r2SCAN+rVV10 shifted to the HSE06 gap predicts that Ho3NdNa4Te8 (R-3m) has a refractive index at 589 nm (across c) of 3.09 and a refractive index at 589 nm (along c) of 2.76. r²SCAN predicts that SnIr6Mg5 (Cmmm) (remark: metallic, and in good metals electrons carry most of the heat) has a bulk over shear modulus of 1.83, a longitudinal sound speed of 4.79 km/s, a transverse sound speed of 2.70 km/s, a mean sound speed of 3.00 km/s, a Debye temperature of 362 K and a minimum lattice thermal conductivity of 0.93 W/(m K). r²SCAN predicts that AlPd4Ca2Ge3 (P-4m2) has a field gradient Vzz (Ca) of 0.83 ×10²¹ V/m², a field gradient's asymmetry (Ca) of 0.82, a quadrupole coupling size (Ca) of 0.822 MHz, a highest NQR line (Ca) of 0.163 MHz, a field gradient Vzz (Al) of -1.49 ×10²¹ V/m² and a field gradient's asymmetry (Al) of 0.00. r2SCAN+rVV10 predicts that ScYSrTe4 (P2/m) has a volume of 34.2 Å³/atom. r2SCAN+rVV10 gives CdLi6I8 (Fm-3m) an energy of formation of -1.23 eV/atom. r²SCAN predicts that Cu3NdBa2O6 (P4/mmm) has a net moment without 4f moments of 0.00 μB per formula unit. r²SCAN gives Y5Mg4Ru4 (I4/m) a field gradient Vzz (Mg) of 1.53 ×10²¹ V/m², a field gradient's asymmetry (Mg) of 0.67, a quadrupole coupling size (Mg) of 7.38 MHz, a highest NQR line (Mg) of 2.06 MHz, a field gradient Vzz (Ru) of -1.03 ×10²¹ V/m² and a field gradient's asymmetry (Ru) of 0.87. r2SCAN+SOC predicts that TlCs2Br5 (Pnma) has a valence spin splitting of 0.00 meV, a valence spin splitting coefficient α of 0.00 eV Å, a conduction spin splitting of 0.00 meV and a conduction spin splitting coefficient α of 0.00 eV Å. r²SCAN predicts that Cu2CaSb2 (I4/mmm) has an interband ε2 (3 eV) of 14 and an interband ε2 (5 eV) of 6.5. r²SCAN gives MnCuCaSe3 (P2_1/m) a mean Bader charge (Ca) of 1.50 e, a mean Bader charge (Cu) of 0.32 e, a mean Bader charge (Mn) of 1.22 e and a mean Bader charge (Se) of -1.01 e. r²SCAN predicts that lutetium orthovanadate (P4/nbm) has a mean electron mass of 1.80 m_e. r²SCAN predicts that CsCl-type CdGd (remark: metallic, and in good metals electrons carry most of the heat) has a bulk over shear modulus of 2.27, a longitudinal sound speed of 3.29 km/s, a transverse sound speed of 1.73 km/s, a mean sound speed of 1.93 km/s, a Debye temperature of 193 K and a minimum lattice thermal conductivity of 0.42 W/(m K). r2SCAN+rVV10 gives K2BaO2 (P-3m1) an energy of formation of -1.82 eV/atom. r²SCAN predicts that the 193Ir Mössbauer spectrum of IrPdZn6 (Pmm2) has an isomer shift against Ir metal (Ir) of -0.56 mm/s. r²SCAN predicts that Zn10Ag2La (Fmmm) has a plasma frequency of 4.90 eV, a rms Fermi velocity of 6.66 ×10⁵ m/s, a resistivity times mean free path of 15.1 ×10⁻¹⁶ Ω m², a lowest plasma frequency of 4.29 eV, a highest plasma frequency of 5.70 eV and a resistivity times mean free path along best axis of 12.7 ×10⁻¹⁶ Ω m². r²SCAN predicts that PtRhFeMo (I-4m2) has a states at the Fermi level per eV per atom of its element (Mo 4d) of 0.85, a states at the Fermi level per eV per atom of its element (Fe 3d) of 0.46, a states at the Fermi level per eV per atom of its element (Rh 4d) of 0.39 and a states at the Fermi level per eV per atom of its element (Pt 5d) of 0.22.